Simulation summary

When a neutral vacant In site in ScInO3 (space group R-3) (40-atom cell, from the pure elements) is calculated with LDA (remark: doubtful: it includes the strain energy of another functional's geometry), the ΔEf is 9.15 eV.
When a neutral Sc-on-Cu antisite in ScZrCu2 (space group P4/mmm) (32-atom cell, from the pure elements) is calculated with PET-OMat-S (machine-learned potential), the ΔEf is 1.33 eV.